Calculated properties

According to r2SCAN, Ti2RhAl3 in P63/mmc has a maximum ρλ over the transport axes of 30.3 ×10⁻¹⁶ Ω m² and a transport spin polarization Pt of 21 %. According to r2SCAN, TiTa5Mn4 in P4/mmm has a maximum ρλ over the transport axes of 29.8 ×10⁻¹⁶ Ω m². At the r2SCAN level, Ni14RuGa in Amm2 shows a maximum ρλ over the transport axes of 13.2 ×10⁻¹⁶ Ω m² and a transport spin polarization Pt of 40 %. At the r2SCAN level, La2IrPdCu in P4/nmm shows a maximum ρλ over the transport axes of 73.0 ×10⁻¹⁶ Ω m².